DFT results

We ran HSE06 hybrid DFT on interstitial-type O defect near the boundary of non-crystalline Al2O3 on non-crystalline InGa3Zn2O8 (6.4 Å into the amorphous InGa3Zn2O8 from interface 2, bonded to 1 O at charge +2, bonded to 1 Ga + 2 In + 1 Zn at charge -2) (remark: one site in one model; a metastable level; the glass itself may hold the carrier; the defect moves or rebonds away from this site; this method missed its lab check) and found that its (0/-1) charge transition level above the a-InGa3Zn2O8 VBM is 2.23 eV, its trap depth below the conduction band of amorphous InGa3Zn2O8, 0/-1 transition is 0.63 eV, its (0/-1) charge transition level above the a-Al2O3 VBM is 1.81 eV and its trap depth below the conduction band of amorphous Al2O3, 0/-1 transition is 3.62 eV. We ran transition-state theory on r2SCAN+rVV10 on bis(ethylbenzene)molybdenum adsorbed on a full inhibitor layer of butylphosphonic acid (bound by BuPO3H2 → PC4H10O3* + ½ H2; 5.4 per nm²) on W (110), bare (1.48 nm² cell, gas at 10 Pa) (remark: not checked against measurements; with estimated vibrations) and found that its log10 of the fractional coverage of physisorbed or chemisorbed intact molecules in equilibrium with the gas at 250 °C, not counting reactions is -9.2. When F_O in amorphous In-Ga-Zn-O (In:Ga:Zn = 1:1:2) (at an O site originally bonded to Zn at 1.93 Å, Zn at 2.01 Å, In at 2.08 Å, Zn at 2.11 Å) is calculated with HSE06 hybrid DFT (remark: a learned potential made the glass; not checked against measurements; one site in one model), the transition level ε(+1/-1) measured down from the CBM is -0.29 eV. We ran RPBE//rev-vdW-DF2 on the reaction RhCl(CO)2* + H* → Rh(CO)2* + HCl* on Rh(111) precovered with 6.0 H per nm² (1.01 nm² cell) (remark: only an estimate, as no saddle converged) and found that its energy barrier measured from the isolated adsorbed reactants is 1.05 eV. When the ligand redistribution NbCl5(g) + AlH(CH3)2(g) → NbHCl4(g) + Al(CH3)2Cl(g) is calculated with transition-state theory with Eckart tunneling on ωB97M-V//ωB97X-D3(BJ) (remark: not checked against measurements; in ωB97M-V at 300 °C it's limited by collisions, so only an upper bound; overstated, as the saddle lies below the reactants), the base-10 logarithm of the high-pressure-limit probability of reaction per collision at 100 °C is 0.0, the base-10 logarithm of the high-pressure-limit probability of reaction per collision at 200 °C is 0.0, the base-10 logarithm of the high-pressure-limit probability of reaction per collision at 300 °C is 0.0 and the base-10 logarithm of the high-pressure-limit probability of reaction per collision at 400 °C is 0.0. We ran HSE06 (relaxed in HSE06) on hydrogen-occupied oxygen vacancy (one H) in a-In-Ga-Zn-O, metal atomic ratio In:Ga:Zn = 4:1:1 (remark: a learned potential made the glass; not checked against measurements; leaves out levels buried in the valence band; some of its traps are shallow in r2SCAN, and may ionise in a larger cell) and found that its site-to-site spread (SD) of the occupied defect Kohn-Sham eigenvalue, charge state -1 is 0.31 eV. When a pair of neutral Sc and Nb atoms in vacuum (lowest electronic state found, relative to the separate atoms) is calculated with scalar-relativistic LDA (remark: not checked against measurements), the pair interaction energy at an interatomic distance of 0.25 Å is 9046.5 eV, the pair interaction energy at an interatomic distance of 0.3 Å is 5989.3 eV, the pair interaction energy at an interatomic distance of 0.35 Å is 4103.6 eV, the pair interaction energy at an interatomic distance of 0.4 Å is 2829.1 eV, the pair interaction energy at an interatomic distance of 0.45 Å is 2021.7 eV and the pair interaction energy at an interatomic distance of 0.5 Å is 1488.3 eV. When the gas-phase reaction Al(EtCp) → AlH + cyclo[C(CHCH3)CHCHCHCH] is calculated with optB88-vdW//PBE0-D3(BJ) (remark: not checked against measurements), the enthalpy of reaction at 298 K is 260.6 kJ mol⁻¹.